Computed values

With PET-MAD-S 1.6 (machine-learned potential), we obtain for Ti₄In₉Hg [Pm] (middle pair) an E_int of the pair (< 0 for attraction) of 0.049 eV.

With DFT-HSE06, we obtain for Ca₂Rh₂In₇Sn [Cm] (far pair) (remark: doubtful: it includes the strain energy of another functional's geometry) an E_int of the pair (< 0 for attraction) of 0.153 eV.

With SG4, we obtain for Sc₄Nb₆Ge₅As [Amm2] (far pair) (remark: doubtful: it includes the strain energy of another functional's geometry) an E_int of the pair (< 0 for attraction) of 0.008 eV.

With r2SCAN+SOC, we obtain for Hf10MoGe5 [Amm2] (far pair) (remark: doubtful: it includes the strain energy of another functional's geometry) an E_int of the pair (< 0 for attraction) of 0.368 eV.

With DFT-r2SCAN, we obtain for Ta₄CdRh₁₁ [Ama2] (far pair) (remark: doubtful) an E_int of the pair (< 0 for attraction) of 0.056 eV.

Calculations on Sr4Mg2In6Al7Cd [P-42m] (far pair) with DFT-r2SCAN (remark: doubtful) yield an E_int of the pair (< 0 for attraction) of 0.123 eV.

Calculations on La₃Co₃Ni₃As₅P [P2] (far pair) with DFT-r2SCAN (remark: doubtful: the reference from which the result counts may be unsound) yield an E_int of the pair (< 0 for attraction) of 0.156 eV.

Calculations on Y7AuO12 [P1] (middle pair) with DFT-r2SCAN (remark: doubtful: two programs disagree under PBEsol) yield an E_int of the pair (< 0 for attraction) of -1.475 eV.

With rVV10, we obtain for Re3Cl8F [P1] (close pair) (remark: doubtful: it relaxed to a cell whose proportions differ from the given one's by over 8%) an E_int of the pair (< 0 for attraction) of -0.397 eV.

Calculations on Ga₇SeN₈ [Cm] (close pair) with MACE-MPA-0 (machine-learned potential) yield an E_int of the pair (< 0 for attraction) of -0.744 eV.

With DFT-PBEsol, we obtain for Hf₇TiIr₄ [Cm] (far pair) (remark: doubtful: the cells may differ in a second way, such as a distortion that only some of them made, so their differences needn't come from the stated change) an E_int of the pair (< 0 for attraction) of -0.132 eV.

Calculations on In₆ReSe₇ [P1] (middle pair) with DFT-PBEsol (remark: doubtful: it includes the strain energy of another functional's geometry) yield an E_int of the pair (< 0 for attraction) of -0.532 eV.